## the reaction CH2C(C)CH* + O* → CHC(C)CH* + OH* on Mo(111)
harmonic transition-state theory on RPBE//rev-vdW-DF2 results
log10 of the forward rate constant in site⁻¹ s⁻¹ at 200 °C and unit coverages: 0.2
log10 of the forward rate constant in site⁻¹ s⁻¹ at 300 °C and unit coverages: 2.5
log10 of the forward rate constant in site⁻¹ s⁻¹ at 400 °C and unit coverages: 4.1
log10 of the reverse rate coefficient in s⁻¹ per surface site at 300 °C, for unit coverages of the reacting species: 4.4

## H transfer from adsorbed HCOOH to adsorbed acac, giving Hacac* + HCOO*, on Ru(10-11), Hacac: acetylacetone (enol), acac: acetylacetonate
harmonic transition-state theory on optB88-vdW//rev-vdW-DF2 results
remark: the same calculation in rev-vdW-DF2 missed its lab check on barriers
log10 of the forward rate constant in site⁻¹ s⁻¹ at 200 °C and unit coverages: 12.0
log10 of the forward rate constant in site⁻¹ s⁻¹ at 300 °C and unit coverages: 12.5
log10 of the forward rate constant in site⁻¹ s⁻¹ at 400 °C and unit coverages: 12.9
log10 of the reverse rate coefficient in s⁻¹ per surface site at 300 °C, for unit coverages of the reacting species: 9.2